{"formula": "IrPtSi2Y", "sg": "P4/nmm, no. 129", "case": "(100) facet, 6.1 Å thick film", "xc": "r2SCAN+D3(BJ)-ATM", "work function [eV]": 4.34}
{"formula": "P2RuSc6", "sg": "P-62m, no. 189", "case": "(10-10) facet, 6.2 Å thick film", "xc": "MGGAC", "work function [eV]": 2.90}